DFT results

Hg(IO3)2 [P21]
functional: r2SCAN, of the electrons alone, at long wavelengths
birefringence: 0.206
refractive index: 2.092

BaAgSb [P63/mmc]
functional: r2SCAN, of the electrons alone, at long wavelengths
birefringence: 0.814
refractive index: 3.534

TiO(SO4) [Cc]
functional: r2SCAN, of the electrons alone
birefringence: 0.220
refractive index: 1.902

AuOCl [P21/c]
functional: r2SCAN, of the electrons alone
birefringence: 0.451
refractive index: 2.498

Cs2BiBr5 [Pnma]
functional: r2SCAN, of the electrons alone
birefringence: 0.159
refractive index: 1.949

BiCdO2I [Cmcm]
functional: r2SCAN, of the electrons alone, at long wavelengths
birefringence: 0.149
refractive index: 2.423

Hg2GeTe4 [I-4]
functional: r2SCAN, of the electrons alone, at long wavelengths
birefringence: 0.080
refractive index: 3.640

PbTi(BO3)2 [R-3]
functional: HSE06, of the electrons alone, at long wavelengths
birefringence: 0.100
refractive index: 2.064

ordered GaSn0.5Si0.5S3 [P1]
functional: r2SCAN, of the electrons alone, at long wavelengths
birefringence: 0.143
refractive index: 2.415

CsAlGeS4 [I-4]
functional: r2SCAN, of the electrons alone, at long wavelengths
birefringence: 0.206
refractive index: 1.926

NaLiZnBr4 [Pc]
functional: r2SCAN, of the electrons alone, at long wavelengths
birefringence: 0.018
refractive index: 1.663

Tl4SnS3 [P4/ncc]
functional: r2SCAN, of the electrons alone, at long wavelengths
birefringence: 0.316
refractive index: 3.472